Calculated properties

PbGe in P3m1, No. 156, same cell size and shape as SnGe by LDA -> computed Eg 0.00 eV
GaAl3N3P in Amm2, at 5 GPa by HSE06 -> computed Eg 0.37 eV
ordered K0.5Na1.5Te in P-4m2, No. 115, same cell size and shape as KNa3Se2 by HSE06 -> computed Eg 3.42 eV
NbMoSi2C4 in P3m1, at 4 GPa by r2SCAN+SOC -> computed Eg 0.00 eV
MgCd2Be2Te5 in I-4m2, No. 119, +3.38% shear deformation between [001] and [110] by r2SCAN0 -> computed Eg 3.36 eV
InNbO4 in P2/c by TASK -> computed Eg 4.30 eV
Y2PtCuAl4 in Amm2, No. 38 by TM -> computed Eg 0.00 eV
GeSe2 in P-3m1, No. 164 by r2SCAN (remark: doubtful: so small a gap may close between the k-points) -> computed Eg 0.07 eV [experiment: GeSe2 (amorphous): optical gap 2.1 eV (298 K)]